Q: What does PBEsol give for Ba2MgF6 (I4/mmm)?
A: The volume is 14.6 Å³/atom.

Task: estimate the r²SCAN result for LaYAgZn (F-43m).
Answer: heat of formation -0.31 eV/atom

Q: What does rVV10 give for NbMoSe3Te (P3m1)?
A: The compression modulus is 44 GPa.

Task: estimate the r²SCAN result for TaVPt6 (Cmmm) (+2.4% biaxial strain parallel to (001)).
Answer: lowest optical phonon frequency at Γ (imaginary shown as negative) 46.67 cm-1

Q: What does LDA give for CsCdBi (P4/nmm)?
A: The D(E) averaged from about 0.2 eV below to about 0.2 eV above EF is 0.120 states/eV per atom.

Q: What does vdW-DF-cx give for NaAsS2 (R-3m)?
A: The lowest optical phonon frequency at Γ (imaginary shown as negative) is 59.83 cm-1.

Q: What does PBEsol give for BaSrCa2O2S2 (P3m1)?
A: The volume is 23.9 Å³/atom.

Task: estimate the WC result for BaAuZn2Sn (I4mm).
Answer: D(E) averaged from about 0.2 eV below to about 0.2 eV above EF 0.405 states/eV per atom